When MgCo2O4 (magnesium cobalt oxide) [Fd-3m] (temperature: 300) is calculated with Boltzmann equation in PET-MAD, on a structure that the potential relaxed and DFT didn't, the MLIP-BTE fraction of phonon thermal conductivity arising from intermode tunneling at 300 K is 1.50 %, the Γ_4ph/Γ_total of heat-carrying modes (300 K, BTE, ML potential) is 2.6 %, the Λ at κ_cum/κL = 0.5 (MLP-based phonon BTE, 300 K) is 198.1 nm, the 300 K lattice thermal conductivity (LTC) along a from the Peierls–Boltzmann equation using a machine-learned potential is 73.32 W/(m K), the lattice thermal conductivity along the b axis at 300 K from the Boltzmann transport equation with a machine-learning potential is 73.32 W/(m K) and the κph ∥ c (300 K, BTE, ML potential) is 73.32 W/(m K).
When Sr2SbI [R-3m] is calculated with r2SCAN+rVV10, the enthalpy of formation is -1.58 eV/atom.